Simulation summary

methyl-functionalized amorphous SiO2 (model of SiOCH) with 2.8 Si-CH3/nm² and 1.4 OH/nm², reaction AcOH → OAc* + H* (by O-H scission, opening one of the surface's Si-O bonds; AcOH = acetic acid), 10 Pa gas pressure, 1.45 nm² cell by transition-state theory on HSE06-D3(BJ)//r²SCAN+rVV10 (remark: r2SCAN+rVV10 missed its lab check on sticking probabilities; a lower, reacted state exists; one patch of a glass that a learned potential made; the slab may have a lower form; with estimated vibrations) -> log10(k/s⁻¹) from the adsorbed state at 250 °C -3.2